Calculated properties

Calculations on a C dangling bond (backed by three Si) with N in place of the C near the interface of Al2O3 on 4H-SiC(0001) (1.1 Å deep in 4H-SiC, interface 2, C-face (0001̄) 4H-SiC/Al₂O₃) with HISS (remark: one site in one model; not checked against measurements) yield a passivation reaction energy (negative if exothermic) exchanging atoms with N2 molecules and graphite (Fermi level at mid-gap of 4H-SiC) of -3.26 eV.